We ran GAM on InGa3AsBi3 (space group Amm2) ((001) in-plane biaxial strain of +1%) and found that its lowest Γ-point phonon frequency excluding acoustic modes (imaginary reported as negative) is 28.73 cm^-1. We ran PET-OMAD-S (machine-learned potential) on SrCd2Al3 (space group P6/mmm) and found that its lowest Γ-point phonon frequency excluding acoustic modes (imaginary reported as negative) is 70.33 cm^-1.